* amorphous InGaZnO4 (cooled at 270 K/ps), O atom (of a hydroxyl; neighbours Zn at 2.03 Å (which has 4 O), In at 2.21 Å (6 O), In at 2.62 Å (6 O); H at 0.978 Å; 0.98 Å from the defect) at an O vacancy holding two H (charge +2; as one H on metal and a hydroxyl; the missing O was bonded to 1 In, 1 Ga and 2 Zn; nearest metals Ga at 1.8 Å, Zn at 2.1 Å, In at 2.3 Å, Zn at 2.5 Å and Zn at 3.3 Å): r2SCAN ΔSCF (remark: a learned potential made the glass; without the cell's charged background, about 0.2 eV higher per unit of positive charge) O 1s chemical shift in binding energy, referenced to the average of all O sites in the defect-free film 0.81 eV